Compound; Symmetry; Case; Method; Remark; Result
A15 AuV3; -; Rh on the vanadium site (Rh(V)), 1-in-24 replacement; r²SCAN+SOC; -; density of states N(E) averaged over approximately EF ± 0.4 eV 1.256 states/eV per atom
Al2BaSn6Sr3Zn8; #42; -; r²SCAN+SOC; doubtful; density of states N(E) averaged over approximately EF ± 0.4 eV 0.210 states/eV per atom
Ag2HfS6Ti2; #162; neutral S vacancy (VS), 33-atom simulation cell; LDA; -; density of states N(E) averaged over approximately EF ± 0.4 eV 0.551 states/eV per atom
ClNU; #129; La on the U site (LaU), 1-in-8 replacement; PBEsol+SOC; doubtful; "density of states N(E) averaged over approximately EF ± 0.4 eV 1.360 states/eV per atom; net spin magnetisation per cell 9.1 Bohr magnetons; highest spin magnetic moment among all atomic sites 1.333 Bohr magnetons; maximum absolute local orbital moment 1.649 Bohr magnetons"